Calculated properties

According to r2SCAN, Fe3Co7 (P4/mmm) has a density of 8.58 g/cm³, an energy above competing phases of 1 meV/atom, a cohesive energy of 4.84 eV/atom and a states at Fermi level of 0.54 per eV per atom. At the r2SCAN level, Ag$_{3}$(SeO$_{4}$)F (No. 215) shows a density of 6.08 g/cm³, an energy above competing phases of 18 meV/atom and a cohesive energy of 3.26 eV/atom. At the r2SCAN level, Mn3Al (Immm) (no spin) shows a density of 7.20 g/cm³, a cohesive energy of 3.14 eV/atom and a states at Fermi level of 0.978 per eV per atom. At the r2SCAN level, YZnGe (P63/mmc) shows a density of 6.24 g/cm³, an energy above competing phases of -68 meV/atom, a cohesive energy of 3.93 eV/atom and a states at Fermi level of 0.18 per eV per atom. In experiments on MgS (Fm-3m), the density is 2.68 g/cm³ (pycnometry) and the cohesive energy is 4 eV per atom (from formation heats). According to r²SCAN+rVV10, B1 magnesium monosulfide has a density of 2.68 g/cm³, an energy above competing phases of -846 meV/atom and a cohesive energy of 4.15 eV/atom. At the r2SCAN level, Ti$_{4}$Tc$_{3}$Pt (No. 47) shows a density of 9.47 g/cm³, an energy above competing phases of -4 meV/atom, a cohesive energy of 6.15 eV/atom and a states at Fermi level of 0.45 per eV per atom. According to r2SCAN, Ni$_{2}$HfSi (No. 225) has a density of 10.30 g/cm³, an energy above competing phases of 216 meV/atom, a cohesive energy of 5.69 eV/atom and a states at Fermi level of 0.44 per eV per atom. According to r2SCAN, TiCoPt (No. 59) has a density of 11.49 g/cm³, an energy above competing phases of 52 meV/atom, a cohesive energy of 5.65 eV/atom and a states at Fermi level of 0.56 per eV per atom. According to r2SCAN, quaternary Heusler VFeCoSi has a density of 7.27 g/cm³, an energy above competing phases of 33 meV/atom, a cohesive energy of 5.10 eV/atom and a states at Fermi level of 0.29 per eV per atom. At the r²SCAN+rVV10 level, InSbSe (No. 62) shows a density of 5.75 g/cm³, an energy above competing phases of 17 meV/atom and a cohesive energy of 3.13 eV/atom. At the r2SCAN level, Mn$_{7}$GaN$_{2}$ (No. 123) shows a density of 6.43 g/cm³, an energy above competing phases of 3 meV/atom, a cohesive energy of 3.86 eV/atom and a states at Fermi level of 0.45 per eV per atom. According to r2SCAN, Ra$_{8}$Bi$_{4}$O$_{17}$ (No. 8) has a density of 8.78 g/cm³, an energy above competing phases of -3 meV/atom and a cohesive energy of 4.47 eV/atom. At the r2SCAN level, cubic Laves phase LaRu$_{2}$ (no spin) shows a density of 10.02 g/cm³, a cohesive energy of 5.61 eV/atom and a states at Fermi level of 1.106 per eV per atom. At the r2SCAN level, K$_{2}$SiAs$_{2}$ (No. 72) shows a density of 2.87 g/cm³, an energy above competing phases of -90 meV/atom and a cohesive energy of 3.01 eV/atom. At the r²SCAN+rVV10 level, BaBS$_{3}$ (No. 1) shows a density of 3.24 g/cm³, an energy above competing phases of 55 meV/atom and a cohesive energy of 4.84 eV/atom. According to r2SCAN, Au$_{2}$RhIn (No. 123) has a density of 14.92 g/cm³, an energy above competing phases of 17 meV/atom, a cohesive energy of 3.91 eV/atom and a states at Fermi level of 0.23 per eV per atom. At the r2SCAN level, LaCuSi (No. 194) shows a density of 5.94 g/cm³, an energy above competing phases of -42 meV/atom, a cohesive energy of 4.84 eV/atom and a states at Fermi level of 0.28 per eV per atom. At the r2SCAN level, L10 CoPd shows a density of 10.46 g/cm³, an energy above competing phases of 78 meV/atom, a cohesive energy of 4.35 eV/atom and a states at Fermi level of 0.71 per eV per atom. At the r2SCAN level, FeCoSi (Pnma) shows a density of 6.92 g/cm³, an energy above competing phases of 107 meV/atom, a cohesive energy of 4.97 eV/atom and a states at Fermi level of 0.24 per eV per atom. In experiments on CoSi (P213), the density is 6.57 g/cm³. According to r2SCAN, CsCl-type cobalt monosilicide (No. 221) has a density of 6.85 g/cm³, a cohesive energy of 5.02 eV/atom and a states at Fermi level of 0.287 per eV per atom. At the r2SCAN level, Cu3Mo2O9 (Pnma) shows a density of 4.51 g/cm³, an energy above competing phases of 10 meV/atom and a cohesive energy of 4.98 eV/atom. According to r2SCAN, Si2C6H18S (C2/c) has a density of 1.00 g/cm³, an energy above competing phases of 18 meV/atom and a cohesive energy of 3.98 eV/atom. According to HSE06, Cu$_{2}$Al$_{6}$O$_{5}$(BO$_{3}$)$_{4}$ (No. 8) has a density of 3.16 g/cm³ and an energy above competing phases of 9 meV/atom. According to r²SCAN+U, Mn2V3O8 (C2/m) has a density of 4.55 g/cm³ and an energy above competing phases of 27 meV/atom. According to r²SCAN+U, ScVO$_{3}$ (No. 148) has a density of 4.37 g/cm³ and an energy above competing phases of 46 meV/atom. According to r2SCAN, Sc$_{3}$NiSi$_{3}$ (No. 12) has a density of 3.95 g/cm³, an energy above competing phases of -1 meV/atom, a cohesive energy of 5.28 eV/atom and a states at Fermi level of 0.47 per eV per atom. According to r2SCAN, Mo$_{3}$CoB$_{3}$ (No. 63) has a density of 8.84 g/cm³, an energy above competing phases of -5 meV/atom, a cohesive energy of 6.23 eV/atom and a states at Fermi level of 0.46 per eV per atom. At the r²SCAN+rVV10 level, In4As3P (P-43m) shows a density of 5.41 g/cm³, an energy above competing phases of 3 meV/atom and a cohesive energy of 3.27 eV/atom. At the r2SCAN level, Fe$_{6}$Zn$_{5}$ (No. 12) shows a density of 7.69 g/cm³, an energy above competing phases of 116 meV/atom, a cohesive energy of 3.12 eV/atom and a states at Fermi level of 0.55 per eV per atom. According to r2SCAN, NbNiAs (No. 62) has a density of 8.87 g/cm³, an energy above competing phases of -17 meV/atom, a cohesive energy of 5.24 eV/atom and a states at Fermi level of 0.15 per eV per atom. At the r2SCAN level, LaUN$_{2}$ (No. 166) shows a density of 10.31 g/cm³, an energy above competing phases of -6 meV/atom, a cohesive energy of 6.33 eV/atom and a states at Fermi level of 0.43 per eV per atom. According to r²SCAN+rVV10, TiTe$_{4}$ (No. 124) has a density of 6.34 g/cm³, an energy above competing phases of 24 meV/atom, a cohesive energy of 3.46 eV/atom and a states at Fermi level of 0.29 per eV per atom.